Simulation summary

When an O atom (bonded to 2 In and 1 Ga; 3.96 Å from the defect) at interstitial H (charge -1; as H on metal; nearest metals In at 1.8 Å, Zn at 2.0 Å, Zn at 2.5 Å, Ga at 3.2 Å and Zn at 3.2 Å) in InGaZnO4 (amorphous, quench rate = 270 K/ps) is calculated with r2SCAN meta-GGA (remark: such values missed their lab check; a learned potential made the glass; usually not the lowest form at this charge; includes a lasting rearrangement of the glass), the oxygen-17 quadrupolar coupling C_Q is 5.58 MHz and the asymmetry parameter η of the electric field gradient tensor is 0.51.